crystal & symmetry & method & energy of formation [eV per atom] \\
\hline
Pt$_{3}$Bi$_{2}$Sb & Cmcm & PBEsol & -0.31 \\
Hg$_{6}$GeS$_{8}$ & P$\bar{4}$2m & r²SCAN+rVV10 & -0.24 \\
Pt$_{4}$Ga$_{3}$Ge$_{4}$ & R$\bar{3}$m & r2SCAN & -0.43 \\
CdGeAs$_{2}$N$_{4}$ & P2$_{1}$ & r²SCAN+rVV10 & 0.11 \\
Ag2AuGe & Pmmn & r2SCAN & 0.09 \\
SrNb$_{2}$Se$_{4}$ & P2$_{1}$2$_{1}$2$_{1}$ & r²SCAN+rVV10 & -1.41 \\
In$_{2}$GeS$_{4}$ & Imma & r²SCAN+rVV10 & -0.56 \\
SrMn2N4 & I422 & r2SCAN & -0.41 \\